DFT results

Al2BP2As (I-4m2, #119)
functional: PBEsol
volume: 18.0 Å³ per atom

LiAlS2 (I-42d, #122)
functional: r2SCAN
remark: without LO-TO splitting
highest zone-center phonon: 441 cm⁻¹

ScGa (Cmcm, #63)
functional: LDA
density of states within about 0.2 eV of the Fermi level: 0.868 states/eV per atom
mean Fermi velocity: 3.084 10⁵ m/s

ordered NbAs0.25P0.75 (Pmm2, #25), (001) biaxial strain, ε = -4.5%
functional: PET-MAD-S 1.6 (machine-learned potential)
remark: without LO-TO splitting
highest zone-center phonon: 408 cm⁻¹

Sr2AuP (Fm-3m, #225)
functional: r2SCAN
hole mass (harmonic mean over directions): 0.188 m_e

AlGeO3 (P-31m), at 2.5 GPa
functional: r2SCAN
lowest optical phonon at the zone centre (negative if imaginary): 204.3 cm⁻¹
mean lattice thermal conductivity at 300 K: 49.45 W/(m K)
lattice thermal conductivity across the c axis at 300 K: 56.11 W/(m K)
lattice thermal conductivity along the c axis at 300 K: 36.12 W/(m K)
mean lattice thermal conductivity at 300 K with a single isotope of each element: 51.41 W/(m K)

LuRh2PtB (P4/mmm, #123)
functional: PBEsol
elastic constant C33: 409.8 GPa
elastic constant C44: 63.82 GPa
Poisson's ratio (Hill average): 0.312
longitudinal speed of sound in a polycrystal: 4.946 km/s
transverse speed of sound in a polycrystal: 2.583 km/s
elastic Debye temperature: 354.1 K

Hf2TiSe6 (C2/m, #12)
functional: r²SCAN+D3(BJ)
mean distance from Se to its 3 nearest neighbours: 2.629 Å

Al4N3Sb (Pm)
functional: PET-OMat-S (machine-learned potential)
remark: without LO-TO splitting
highest zone-center phonon: 767 cm⁻¹

ordered In0.2Al0.8P (R3m, #160)
functional: PBEsol
bulk modulus: 82 GPa

V2Ni2GeSi (P4mm, #99)
functional: r2SCAN
resistivity from phonons at 300 K (in the basal plane): 51.27 μΩ cm
resistivity from phonons at 300 K (along c): 20.52 μΩ cm
electron-phonon coupling constant λ: 0.324
electrons' mean free path at 300 K: 3.390 nm

CaLaPdAu (Amm2, #38)
functional: r2SCAN
phonon-limited resistivity at 300 K: 27.0 μΩ cm